Computed values

With HSE06, we obtain for the magnesium mercury zinc selenide Mg3HgZnSe5 (space group R3m) (at the lattice parameters of Mg3HgZnS5) a calculated energy band gap of 1.99 eV.

Calculations on La2Y4Au4ZnAgIn6 (space group Imm2) with HSE06 yield a calculated energy band gap of 0.00 eV.